Relaxed structures from a DFT study of Nb on Si's site in SiC (P63mc)

They can include metastable forms and reference structures, such as a clean host or a free molecule. Learned potentials proposed many of the starting structures, and made any amorphous part.

A periodic cell (C200NbSi199, charge +1), relaxed in HSE06:
400
Lattice="15.3638 0 0 -7.6819 13.3055 0 0 0 20.1123" pbc="T T T"
Si 0 0 -0.002
Si 3.073 0 -0.001
Si 6.145 0 -0.001
Si 9.218 0 -0.002
Si -1.537 2.661 -0.002
Si 1.536 2.661 -0.002
Si 4.609 2.66 -0.001
Si 7.682 2.661 -0.002
Si 10.755 2.661 -0.002
Si -3.073 5.322 -0.002
Si 3.072 5.322 -0.001
Si 6.146 5.322 -0.001
Si -4.609 7.984 -0.002
Si -1.537 7.983 -0.002
Si 1.536 7.983 -0.001
Si 4.609 7.983 -0.001
Si 7.682 7.983 -0.001
Si -6.145 10.645 -0.001
Si -3.073 10.645 -0.001
Si -0.001 10.645 -0.001
Si 3.073 10.645 -0.001
Si 6.145 10.645 -0.001
C 0 0 1.884
C 3.073 0 1.885
C 6.145 0 1.885
C 9.218 0 1.884
C 12.291 0.001 1.883
C -1.537 2.661 1.884
C 1.536 2.661 1.884
C 4.609 2.661 1.885
C 7.682 2.661 1.884
C 10.755 2.661 1.884
C -3.073 5.322 1.884
C -0.001 5.322 1.883
C 3.072 5.323 1.886
C 6.145 5.323 1.886
C 9.219 5.322 1.883
C -4.609 7.984 1.884
C -1.537 7.984 1.884
C 1.536 7.983 1.886
C 4.609 7.983 1.887
C 7.681 7.983 1.886
C -6.145 10.645 1.885
C -3.073 10.645 1.885
C -0.001 10.645 1.885
C 3.073 10.644 1.886
C 6.145 10.644 1.886
Si -0.001 1.774 2.511
Si 3.072 1.774 2.512
Si 6.145 1.774 2.512
Si 9.219 1.774 2.511
Si 12.291 1.775 2.511
Si -1.537 4.435 2.511
Si 1.534 4.434 2.509
Si 4.609 4.434 2.51
Si 7.683 4.434 2.509
Si 10.755 4.435 2.511
Si -3.073 7.096 2.511
Si -0.002 7.095 2.509
Si 3.073 7.097 2.512
Si 6.145 7.097 2.512
Si 9.22 7.095 2.509
Si -4.609 9.758 2.512
Si -1.537 9.758 2.512
Si 1.535 9.758 2.51
Si 4.609 9.757 2.512
Si 7.683 9.758 2.51
Si -6.145 12.419 2.512
Si -3.073 12.419 2.512
Si -0.001 12.419 2.512
Si 3.073 12.421 2.509
Si 6.145 12.421 2.509
C -0.001 1.775 4.403
C 3.072 1.774 4.405
C 6.146 1.774 4.405
C 9.219 1.775 4.403
C 12.291 1.775 4.404
C -1.537 4.435 4.404
C 1.533 4.434 4.401
C 4.609 4.434 4.404
C 7.685 4.434 4.401
C 10.755 4.435 4.404
C -3.073 7.095 4.403
C -0.003 7.094 4.401
C 3.073 7.097 4.411
C 6.145 7.097 4.411
C 9.221 7.094 4.401
C -4.609 9.757 4.405
C -1.537 9.757 4.405
C 1.535 9.758 4.404
C 4.609 9.757 4.411
C 7.683 9.758 4.404
C -6.146 12.419 4.405
C -3.073 12.419 4.405
C 0 12.419 4.405
C 3.073 12.422 4.401
C 6.145 12.422 4.401
Si 0 0.002 5.022
Si 3.073 0 5.024
Si 6.145 0 5.024
Si 9.217 0.002 5.022
Si 12.291 0.003 5.022
Si -1.537 2.661 5.024
Si 1.535 2.66 5.022
Si 4.609 2.659 5.023
Si 7.683 2.66 5.022
Si 10.755 2.661 5.024
Si -3.073 5.322 5.024
Si -0.003 5.321 5.022
Si 3.068 5.317 5.014
Si 6.15 5.317 5.014
Si 9.221 5.321 5.022
Si -4.607 7.983 5.022
Si -1.539 7.983 5.022
Si 1.529 7.982 5.014
Si 4.609 7.983 5.027
Si 7.689 7.982 5.014
Si -6.144 10.646 5.023
Si -3.073 10.645 5.024
Si -0.002 10.646 5.023
Si 3.07 10.651 5.014
Si 6.148 10.651 5.014
C 0 0.003 6.91
C 3.072 0 6.912
C 6.146 0 6.912
C 9.218 0.003 6.91
C 12.291 0.002 6.911
C -1.537 2.662 6.911
C 1.533 2.659 6.91
C 4.609 2.66 6.913
C 7.685 2.659 6.91
C 10.755 2.662 6.911
C -3.073 5.321 6.911
C -0.002 5.321 6.911
C 3.064 5.314 6.903
C 6.154 5.314 6.903
C 9.22 5.321 6.911
C -4.606 7.982 6.91
C -1.539 7.982 6.91
C 1.525 7.98 6.903
C 7.693 7.98 6.903
C -6.145 10.645 6.913
C -3.073 10.644 6.912
C -0.001 10.645 6.913
C 3.07 10.656 6.903
C 6.148 10.656 6.903
C 4.609 7.983 6.954
Si 1.536 0.887 7.539
Si 4.609 0.885 7.54
Si 7.682 0.887 7.539
Si 10.754 0.89 7.539
Si 13.828 0.89 7.539
Si -0.002 3.546 7.539
Si 3.068 3.538 7.537
Si 6.15 3.538 7.537
Si 9.22 3.546 7.539
Si 12.291 3.548 7.54
Si -1.539 6.209 7.539
Si 1.53 6.206 7.534
Si 4.609 6.168 7.501
Si 7.688 6.206 7.534
Si 10.757 6.209 7.539
Si -3.073 8.871 7.539
Si -0.011 8.872 7.537
Si 3.037 8.891 7.501
Si 6.181 8.891 7.501
Si 9.229 8.872 7.537
Si -4.607 11.533 7.54
Si -1.539 11.533 7.54
Si 1.529 11.541 7.537
Si 4.609 11.538 7.534
Si 7.688 11.541 7.537
C 1.538 0.886 9.432
C 4.609 0.884 9.433
C 7.68 0.886 9.432
C 10.754 0.89 9.433
C 13.828 0.89 9.433
C -0.002 3.546 9.433
C 3.062 3.524 9.432
C 6.156 3.524 9.432
C 9.22 3.546 9.433
C 12.291 3.548 9.433
C 4.609 6.06 9.39
C -1.539 6.209 9.433
C 1.533 6.207 9.431
C 7.685 6.207 9.431
C 10.757 6.209 9.433
C -3.073 8.872 9.432
C -0.027 8.873 9.432
C 2.943 8.945 9.39
C 6.275 8.945 9.39
C 9.245 8.873 9.432
C -4.606 11.533 9.433
C -1.539 11.533 9.433
C 4.609 11.535 9.431
C 1.521 11.553 9.432
C 7.697 11.553 9.432
Nb 4.609 7.983 9.979
Si 0.005 0.014 10.058
Si 3.073 0 10.056
Si 6.145 0 10.056
Si 9.213 0.014 10.058
Si 12.291 0.012 10.056
Si 1.527 2.65 10.058
Si 4.609 2.651 10.056
Si 7.691 2.65 10.058
Si 10.757 2.663 10.056
Si 13.825 2.662 10.056
Si -0.01 5.316 10.056
Si 3.038 5.277 10.063
Si 6.18 5.277 10.063
Si 9.228 5.316 10.056
Si 12.291 5.32 10.056
Si -4.595 7.981 10.058
Si -1.551 7.981 10.058
Si 1.48 7.976 10.063
Si 7.738 7.976 10.063
Si -6.137 10.65 10.056
Si -3.073 10.645 10.056
Si -0.009 10.65 10.056
Si 3.051 10.697 10.063
Si 6.167 10.697 10.063
C 0.001 0.003 11.943
C 3.073 0 11.941
C 6.145 0 11.941
C 9.217 0.003 11.943
C 12.291 0.002 11.942
C -1.537 2.661 11.942
C 1.534 2.659 11.943
C 4.609 2.66 11.941
C 7.684 2.659 11.943
C 10.755 2.661 11.942
C -3.073 5.322 11.942
C -0.002 5.321 11.942
C 3.069 5.317 11.943
C 6.149 5.317 11.943
C 9.22 5.321 11.942
C -4.606 7.983 11.943
C -1.54 7.983 11.943
C 1.53 7.983 11.943
C 7.688 7.983 11.943
C -6.145 10.645 11.941
C -3.073 10.645 11.941
C -0.001 10.645 11.941
C 3.07 10.65 11.943
C 6.148 10.65 11.943
C 4.609 7.983 12.015
Si -0.002 1.775 12.575
Si 3.072 1.772 12.573
Si 6.146 1.772 12.573
Si 9.22 1.775 12.575
Si 12.291 1.777 12.573
Si -1.539 4.434 12.573
Si 1.529 4.428 12.577
Si 4.609 4.429 12.575
Si 7.689 4.428 12.577
Si 10.757 4.434 12.573
Si -3.073 7.094 12.575
Si -0.01 7.093 12.577
Si 3.047 7.082 12.59
Si 6.171 7.082 12.59
Si 9.228 7.093 12.577
Si -4.607 9.758 12.573
Si -1.539 9.758 12.573
Si 1.53 9.761 12.575
Si 4.609 9.787 12.59
Si 7.688 9.761 12.575
Si -6.144 12.42 12.573
Si -3.073 12.419 12.572
Si -0.001 12.42 12.573
Si 3.07 12.429 12.577
Si 6.148 12.429 12.577
C -0.001 1.774 14.464
C 3.072 1.774 14.463
C 6.145 1.774 14.463
C 9.219 1.774 14.464
C 12.291 1.775 14.463
C -1.537 4.435 14.463
C 1.535 4.434 14.465
C 4.609 4.436 14.463
C 7.683 4.434 14.465
C 10.755 4.435 14.463
C -3.073 7.096 14.464
C -0.002 7.096 14.465
C 3.067 7.093 14.471
C 6.151 7.093 14.471
C 9.22 7.096 14.465
C -4.609 9.757 14.463
C -1.537 9.757 14.463
C 1.536 9.757 14.463
C 4.609 9.764 14.471
C 7.681 9.757 14.463
C -6.146 12.419 14.463
C -3.073 12.419 14.462
C 0 12.419 14.463
C 3.072 12.42 14.465
C 6.146 12.42 14.465
Si 0.001 0.001 15.087
Si 3.073 0 15.085
Si 6.145 0 15.085
Si 9.217 0.001 15.087
Si 12.291 0.002 15.088
Si -1.537 2.661 15.087
Si 1.536 2.659 15.087
Si 4.609 2.659 15.086
Si 7.682 2.659 15.087
Si 10.755 2.661 15.087
Si -3.073 5.322 15.087
Si -0.002 5.321 15.088
Si 3.071 5.317 15.091
Si 6.147 5.317 15.091
Si 9.22 5.321 15.088
Si -4.608 7.984 15.087
Si -1.538 7.984 15.087
Si 1.531 7.984 15.091
Si 4.609 7.983 15.086
Si 7.687 7.984 15.091
Si -6.144 10.646 15.086
Si -3.073 10.645 15.085
Si -0.002 10.646 15.086
Si 3.069 10.649 15.091
Si 6.149 10.649 15.091
C 0 0 16.971
C 3.073 0 16.97
C 6.145 0 16.97
C 9.218 0 16.971
C 12.291 0 16.971
C -1.537 2.661 16.97
C 1.536 2.661 16.971
C 4.609 2.661 16.97
C 7.682 2.661 16.971
C 10.755 2.661 16.97
C -3.073 5.322 16.97
C 0 5.322 16.971
C 3.073 5.321 16.973
C 6.145 5.321 16.973
C 9.218 5.322 16.971
C -4.609 7.984 16.971
C -1.537 7.984 16.971
C 1.535 7.984 16.973
C 4.609 7.983 16.969
C 7.682 7.984 16.973
C -6.146 10.645 16.97
C -3.073 10.645 16.97
C 0 10.645 16.97
C 3.072 10.645 16.973
C 6.146 10.645 16.973
Si 1.537 0.887 17.6
Si 4.609 0.887 17.599
Si 7.681 0.887 17.6
Si 10.754 0.888 17.6
Si 13.828 0.888 17.6
Si 0 3.548 17.6
Si 3.073 3.547 17.601
Si 6.145 3.547 17.601
Si 9.218 3.548 17.6
Si 12.291 3.548 17.6
Si -1.537 6.209 17.6
Si 1.535 6.209 17.601
Si 4.609 6.209 17.6
Si 7.683 6.209 17.601
Si 10.755 6.209 17.6
Si -3.073 8.871 17.6
Si -0.001 8.871 17.601
Si 3.072 8.871 17.6
Si 6.146 8.871 17.6
Si 9.219 8.871 17.601
Si -4.609 11.532 17.599
Si -1.537 11.532 17.599
Si 1.535 11.532 17.601
Si 4.609 11.532 17.601
Si 7.683 11.532 17.601
C 1.537 0.887 19.49
C 4.609 0.887 19.49
C 7.681 0.887 19.49
C 10.754 0.887 19.49
C 13.828 0.887 19.49
C 0 3.548 19.49
C 3.073 3.548 19.491
C 6.145 3.548 19.491
C 9.218 3.548 19.49
C 12.291 3.548 19.49
C -1.537 6.209 19.49
C 1.536 6.209 19.491
C 4.609 6.21 19.491
C 7.682 6.209 19.491
C 10.755 6.209 19.49
C -3.073 8.871 19.49
C 0 8.871 19.491
C 3.073 8.87 19.491
C 6.145 8.87 19.491
C 9.218 8.871 19.491
C -4.609 11.532 19.49
C -1.537 11.532 19.49
C 1.536 11.531 19.491
C 4.609 11.532 19.491
C 7.682 11.531 19.491
Si 12.291 0.001 20.11
Si -0.001 5.322 20.11
Si 9.219 5.322 20.11

A periodic cell (C200NbSi199, net moment 1 μB), relaxed in HSE06:
400
Lattice="15.3638 0 0 -7.6819 13.3055 0 0 0 20.1123" pbc="T T T"
Si 0 0 0
Si 3.072 0.001 0
Si 6.145 0 -0.001
Si 12.29 0.001 -0.002
Si -1.537 2.662 0
Si 1.536 2.661 0
Si 4.608 2.661 0
Si 7.682 2.662 -0.002
Si 10.754 2.662 -0.001
Si -3.073 5.323 -0.001
Si -0.001 5.323 -0.002
Si 9.218 5.323 -0.002
Si -4.609 7.983 -0.002
Si -6.146 10.646 -0.001
Si -3.073 10.646 -0.001
C 0.001 0 1.887
C 3.073 0 1.887
C 6.145 -0.001 1.886
C 9.219 0 1.883
C 12.291 0 1.884
C -1.537 2.662 1.885
C 1.537 2.661 1.887
C 4.608 2.661 1.887
C 7.683 2.661 1.884
C 10.755 2.661 1.885
C -3.073 5.322 1.885
C 0 5.322 1.884
C 3.073 5.323 1.882
C 6.146 5.323 1.883
C 9.219 5.322 1.885
C -4.609 7.983 1.884
C -1.536 7.983 1.883
C 1.537 7.983 1.883
C 4.609 7.983 1.883
C 7.682 7.983 1.883
C -6.145 10.646 1.887
C -3.072 10.645 1.886
C 0.002 10.644 1.881
C 3.073 10.644 1.883
C 6.145 10.644 1.882
Si -0.001 1.775 2.513
Si 3.073 1.772 2.517
Si 6.147 1.775 2.512
Si 9.219 1.774 2.513
Si 12.291 1.774 2.513
Si -1.536 4.436 2.513
Si 1.537 4.437 2.511
Si 4.609 4.437 2.51
Si 7.682 4.435 2.513
Si 10.755 4.435 2.514
Si -3.072 7.096 2.513
Si 0.001 7.096 2.511
Si 3.073 7.097 2.512
Si 6.146 7.096 2.511
Si 9.219 7.096 2.513
Si -4.609 9.756 2.512
Si -1.534 9.756 2.509
Si 1.538 9.757 2.511
Si 4.609 9.757 2.512
Si 7.68 9.757 2.51
Si -6.143 12.42 2.517
Si -3.074 12.42 2.517
Si 0.002 12.417 2.509
Si 3.073 12.418 2.511
Si 6.144 12.418 2.511
C -0.001 1.775 4.404
C 3.073 1.771 4.414
C 6.147 1.774 4.402
C 9.219 1.773 4.405
C 12.291 1.774 4.405
C -1.536 4.435 4.405
C 1.537 4.438 4.401
C 4.61 4.439 4.399
C 7.683 4.435 4.405
C 10.755 4.435 4.406
C -3.071 7.096 4.404
C 0.002 7.096 4.402
C 3.074 7.097 4.404
C 6.146 7.096 4.402
C 9.219 7.096 4.405
C -4.608 9.756 4.402
C -1.53 9.755 4.397
C 1.539 9.756 4.403
C 4.61 9.756 4.404
C 7.679 9.755 4.399
C -6.143 12.42 4.414
C -3.074 12.419 4.414
C 0.006 12.415 4.397
C 3.074 12.417 4.402
C 6.143 12.416 4.401
Si 3.074 0 5.049
Si 12.29 -0.001 5.024
Si 15.358 -0.001 5.02
Si -1.537 2.662 5.027
Si 1.535 2.667 5.02
Si 4.612 2.668 5.017
Si 7.683 2.661 5.026
Si 10.755 2.661 5.027
Si -3.072 5.322 5.027
Si 0.001 5.324 5.024
Si 3.074 5.324 5.025
Si 6.146 5.324 5.024
Si 9.219 5.322 5.026
Si -4.608 7.983 5.026
Si -1.533 7.982 5.023
Si 1.538 7.983 5.025
Si 4.61 7.983 5.025
Si 7.681 7.982 5.024
Si -3.065 10.638 5.016
Si 0.004 10.642 5.023
Si 3.074 10.643 5.025
Si 6.145 10.643 5.024
Si 9.214 10.639 5.017
Si -1.526 13.303 5.016
Si 1.539 13.303 5.023
C -1.537 2.662 6.915
C 1.533 2.674 6.902
C 4.613 2.676 6.896
C 7.684 2.661 6.913
C 10.755 2.66 6.913
C -3.072 5.323 6.913
C 0.001 5.326 6.909
C 3.074 5.323 6.912
C 6.147 5.325 6.909
C 9.219 5.322 6.912
C -4.608 7.982 6.913
C -1.53 7.98 6.908
C 1.539 7.982 6.911
C 4.61 7.983 6.911
C 7.68 7.981 6.909
C -3.056 10.63 6.893
C 0.005 10.642 6.909
C 3.075 10.643 6.911
C 6.146 10.644 6.911
C 9.207 10.634 6.895
C -1.516 13.298 6.893
C 1.543 13.302 6.908
C 4.607 13.303 6.909
C 7.669 13.302 6.902
C -4.605 13.303 6.977
Si 1.495 0.911 7.525
Si 4.662 0.913 7.517
Si 7.695 0.885 7.54
Si 10.755 0.886 7.541
Si 13.817 0.887 7.543
Si 3.074 3.548 7.537
Si 9.22 3.549 7.542
Si 12.289 3.549 7.543
Si -0.005 3.558 7.543
Si 6.151 3.555 7.54
Si -1.535 6.21 7.541
Si 1.537 6.21 7.541
Si 4.61 6.21 7.541
Si 7.682 6.209 7.54
Si 10.755 6.208 7.542
Si -3.064 8.861 7.54
Si 0.004 8.868 7.54
Si 3.075 8.869 7.541
Si 6.146 8.869 7.541
Si 9.215 8.863 7.54
Si -4.605 11.472 7.517
Si -1.53 11.528 7.536
Si 1.54 11.53 7.54
Si 4.609 11.531 7.541
Si 7.682 11.531 7.537
C 7.723 0.887 9.431
C 10.754 0.889 9.432
C 13.782 0.891 9.434
C 1.34 0.999 9.389
C 4.789 0.968 9.369
C 3.074 3.544 9.432
C -0.025 3.585 9.434
C 6.162 3.573 9.432
C 9.221 3.551 9.433
C 12.285 3.552 9.434
C -1.538 6.21 9.432
C 1.537 6.21 9.434
C 4.61 6.211 9.433
C 7.683 6.209 9.432
C 10.754 6.206 9.433
C -3.052 8.836 9.431
C 9.205 8.844 9.431
C 0.005 8.867 9.433
C 3.075 8.869 9.433
C 6.145 8.869 9.433
C -4.591 11.338 9.368
C -1.529 11.527 9.431
C 1.542 11.529 9.433
C 4.609 11.53 9.434
C 7.685 11.532 9.432
Nb 3.039 0.023 9.899
Si 6.201 0.001 10.059
Si 15.298 0.002 10.064
Si 1.502 2.716 10.064
Si 4.636 2.687 10.056
Si 7.689 2.663 10.053
Si 10.753 2.662 10.055
Si 13.816 2.668 10.056
Si -3.074 5.324 10.055
Si -0.008 5.34 10.059
Si 3.074 5.325 10.056
Si 6.151 5.333 10.057
Si 9.219 5.322 10.054
Si -4.607 7.977 10.053
Si -1.526 7.972 10.057
Si 1.54 7.983 10.056
Si 4.609 7.984 10.056
Si 7.676 7.974 10.057
Si -3.047 10.598 10.058
Si 0.008 10.64 10.054
Si 3.075 10.641 10.056
Si 6.144 10.642 10.056
Si 9.21 10.609 10.056
Si 1.552 13.303 10.057
Si 4.59 13.304 10.059
C 6.149 -0.001 11.943
C 15.352 -0.001 11.948
C 1.531 2.672 11.948
C 4.612 2.665 11.941
C 7.682 2.661 11.94
C 10.753 2.661 11.941
C 13.825 2.663 11.942
C -3.073 5.324 11.941
C -0.002 5.329 11.945
C 3.073 5.323 11.943
C 6.146 5.325 11.943
C 9.218 5.323 11.941
C -4.609 7.984 11.94
C -1.534 7.984 11.944
C 1.537 7.984 11.943
C 4.609 7.984 11.942
C 7.68 7.982 11.943
C -3.07 10.642 11.943
C 0.002 10.644 11.942
C 3.073 10.644 11.943
C 6.145 10.644 11.943
C 9.217 10.641 11.941
C 1.538 13.304 11.944
C 4.603 13.304 11.945
C 3.056 0.011 12.019
Si -0.004 1.776 12.574
Si 3.072 1.784 12.583
Si 6.146 1.774 12.57
Si 9.218 1.774 12.57
Si 12.289 1.774 12.571
Si -1.538 4.438 12.571
Si 1.533 4.443 12.577
Si 4.61 4.438 12.572
Si 7.682 4.436 12.57
Si 10.754 4.436 12.57
Si -3.072 7.098 12.57
Si 0 7.099 12.575
Si 3.073 7.097 12.572
Si 6.145 7.097 12.573
Si 9.218 7.097 12.57
Si -4.609 9.758 12.57
Si -1.535 9.757 12.574
Si 1.537 9.757 12.571
Si 4.609 9.757 12.572
Si 7.68 9.756 12.572
Si -6.153 12.415 12.583
Si -3.078 12.422 12.57
Si 0.001 12.417 12.574
Si 3.071 12.417 12.575
Si 6.138 12.418 12.577
C -0.001 1.775 14.466
C 3.07 1.789 14.476
C 6.143 1.775 14.463
C 9.217 1.775 14.462
C 12.29 1.775 14.463
C -1.537 4.437 14.463
C 1.534 4.441 14.467
C 4.609 4.438 14.464
C 7.681 4.436 14.462
C 10.754 4.436 14.462
C -3.074 7.098 14.462
C -0.001 7.099 14.466
C 3.072 7.098 14.463
C 6.145 7.097 14.464
C 9.218 7.097 14.462
C -4.611 9.759 14.463
C -1.536 9.758 14.465
C 1.536 9.758 14.463
C 4.608 9.758 14.463
C 7.68 9.757 14.464
C -6.159 12.415 14.476
C -3.071 12.418 14.466
C 0 12.419 14.465
C 3.071 12.418 14.466
C 6.14 12.418 14.467
Si 3.068 0.003 15.078
Si 6.144 0.001 15.085
Si 9.217 0.001 15.085
Si 12.288 0.001 15.086
Si 15.358 0 15.09
Si -1.538 2.662 15.085
Si 1.534 2.667 15.09
Si 4.608 2.665 15.089
Si 7.68 2.662 15.083
Si 10.753 2.662 15.083
Si -3.074 5.324 15.083
Si -0.002 5.325 15.086
Si 3.072 5.324 15.086
Si 6.145 5.323 15.084
Si 9.218 5.323 15.083
Si -4.61 7.985 15.083
Si -1.538 7.985 15.085
Si 1.536 7.985 15.085
Si 4.609 7.984 15.084
Si 7.681 7.984 15.084
Si -3.074 10.646 15.085
Si 0 10.645 15.085
Si 3.072 10.644 15.085
Si 6.144 10.644 15.086
Si 9.215 10.644 15.088
C 3.071 0.001 16.969
C 6.145 0.001 16.971
C 9.217 0.001 16.971
C 12.289 0.001 16.972
C 15.361 0.002 16.975
C -1.538 2.662 16.971
C 1.533 2.664 16.975
C 4.61 2.663 16.974
C 7.681 2.662 16.97
C 10.754 2.662 16.97
C -3.074 5.323 16.969
C -0.002 5.323 16.972
C 3.072 5.323 16.971
C 6.145 5.323 16.97
C 9.218 5.323 16.969
C -4.61 7.984 16.97
C -1.538 7.984 16.971
C 1.536 7.984 16.97
C 4.609 7.984 16.97
C 7.682 7.984 16.97
C -6.147 10.644 16.974
C -3.074 10.645 16.971
C -0.001 10.645 16.971
C 3.072 10.645 16.97
C 6.145 10.645 16.971
Si 1.535 0.888 17.599
Si 4.607 0.888 17.598
Si 7.681 0.888 17.599
Si 10.753 0.888 17.599
Si 13.826 0.889 17.601
Si -0.002 3.55 17.601
Si 3.072 3.549 17.6
Si 6.145 3.549 17.6
Si 9.218 3.549 17.598
Si 12.29 3.549 17.598
Si -1.538 6.21 17.599
Si 1.535 6.21 17.599
Si 4.609 6.21 17.598
Si 7.682 6.21 17.598
Si 10.754 6.21 17.598
Si -3.074 8.872 17.599
Si -0.001 8.871 17.598
Si 3.072 8.871 17.598
Si 6.145 8.871 17.598
Si 9.218 8.871 17.6
Si -4.61 11.533 17.598
Si -1.537 11.532 17.598
Si 1.536 11.532 17.598
Si 4.608 11.532 17.598
Si 7.681 11.532 17.6
C 1.536 0.887 19.492
C 4.608 0.887 19.491
C 7.681 0.888 19.491
C 10.754 0.888 19.49
C 13.827 0.888 19.493
C -0.001 3.549 19.493
C 3.072 3.549 19.492
C 6.145 3.548 19.492
C 9.218 3.549 19.49
C 12.29 3.549 19.49
C -1.537 6.209 19.49
C 1.536 6.21 19.49
C 4.609 6.21 19.49
C 7.682 6.209 19.489
C 10.754 6.21 19.49
C -3.073 8.871 19.491
C 0 8.87 19.489
C 3.073 8.871 19.49
C 6.146 8.87 19.49
C 9.218 8.871 19.492
C -4.609 11.533 19.491
C -1.537 11.532 19.49
C 1.537 11.532 19.489
C 4.609 11.532 19.49
C 7.682 11.532 19.491
Si 9.218 0.001 20.11
Si 3.073 5.323 20.11
Si 6.146 5.323 20.11
Si -1.537 7.983 20.11
Si 1.536 7.984 20.11
Si 4.609 7.984 20.11
Si 7.682 7.983 20.11
Si 0 10.644 20.108
Si 3.073 10.645 20.11
Si 6.145 10.645 20.11
